Calculated properties

interstitial Si near the interface of Si4O5N2 on Si(001), 4.4 Å into the amorphous Si4O5N2 from interface 1, bonded to 1 N + 1 O at charge +2, bonded to 1 H + 1 N + 1 O + 1 Si at charge 0 / HSE06 (remark: one site in one model; one charge is only metastable; the defect moves or rebonds away from this site; this method missed its lab check; includes rebonding) / vertical (Franck–Condon) transition level from charge state +1 to 0, above EV of Si: 1.39 eV / ionic relaxation energy in charge state 0 after a vertical transition from charge state +1: 3.12 eV / configuration-coordinate difference ΔQ between the +1 and 0 charge states: 22.8 amu^½ Å